Simulation summary

Within r²SCAN, Sr₂Ir₂O₇ (strontium iridium oxide) (#227) is found to have a CIELAB lightness L* of 35, an a* coordinate in CIELAB color space of 11, a CIE b* of -15 and a colour coordinate C* (CIELAB) of 18.
Hf2Sn (Cmmm) was studied in r²SCAN, where its CIELAB lightness L* equals 78, its a* coordinate in CIELAB color space equals -1, its CIE b* equals 4 and its colour coordinate C* (CIELAB) equals 4.
intermetallic SrPtSn (#12) was studied in r²SCAN, where its CIELAB lightness L* equals 75, its a* coordinate in CIELAB color space equals 0.00, its CIE b* equals 10 and its colour coordinate C* (CIELAB) equals 10.
intermetallic NbIr₅ (#65) was studied in r²SCAN, where its CIELAB lightness L* equals 85, its a* coordinate in CIELAB color space equals 0.00, its CIE b* equals 1 and its colour coordinate C* (CIELAB) equals 1.
intermetallic Ni₂Rh (#71) was studied in r²SCAN, where its CIELAB lightness L* equals 87, its a* coordinate in CIELAB color space equals 1, its CIE b* equals 0.00 and its colour coordinate C* (CIELAB) equals 1.
Within r²SCAN, intermetallic Sc₂RhAl₃ (#194) is found to have a CIELAB lightness L* of 79, an a* coordinate in CIELAB color space of 1, a CIE b* of 10 and a colour coordinate C* (CIELAB) of 10.
PaRuPH (#129) was studied in r²SCAN, where its CIELAB lightness L* equals 74, its a* coordinate in CIELAB color space equals 1, its CIE b* equals -4 and its colour coordinate C* (CIELAB) equals 4.
AgAu4Zn4 (I4/m) was studied in r²SCAN, where its CIELAB lightness L* equals 88, its a* coordinate in CIELAB color space equals 0.00, its CIE b* equals 4 and its colour coordinate C* (CIELAB) equals 4.
Within r²SCAN, Pd₅Ge₂ (palladium germanide) (#15) is found to have a CIELAB lightness L* of 78, an a* coordinate in CIELAB color space of 1, a CIE b* of 4 and a colour coordinate C* (CIELAB) of 4.
Mg3Hf5 (Pmm2) was studied in r²SCAN, where its CIELAB lightness L* equals 82, its a* coordinate in CIELAB color space equals 1, its CIE b* equals 3 and its colour coordinate C* (CIELAB) equals 3.
Within r²SCAN, CaNi₅Si₃ (calcium nickel silicide) (#63) is found to have a CIELAB lightness L* of 80, an a* coordinate in CIELAB color space of 1, a CIE b* of 6 and a colour coordinate C* (CIELAB) of 6.
Within r²SCAN, intermetallic Ca₃LaPt₂ (#26) is found to have a CIELAB lightness L* of 80, an a* coordinate in CIELAB color space of -6, a CIE b* of 28 and a colour coordinate C* (CIELAB) of 29.